DFT results

formula & case & method & remark & per-cell infrared absorption intensity for light polarized normal to the surface [km/mol] \\
\hline
clean Si(111)-2×2 with adatoms & band of the antisymmetric deformation of GeH3 bonded to Si (2 modes per cell) at the reacting site after the step GeH4(g) → GeH3* + H* (at an adatom and the nearest rest atom (bare Si and bare Si)), 1.5 nm² cell & r2SCAN+rVV10 & not checked against measurements; this method's intensities are noisy on Si and Ge, and weak ones by twofold or more; the product may have lower forms & 0.1 \\